First-principles data

r2SCAN gives a sheet of Pb5S2I6 in C2/m (3 layers) an ionization potential (IP) of 6.05 eV.
r2SCAN gives the (001) facet of HfTi$_{4}$C$_{2}$N$_{3}$ in C2/m, #12 (14.5 Å film) a specific surface energy of 2.50 J/m².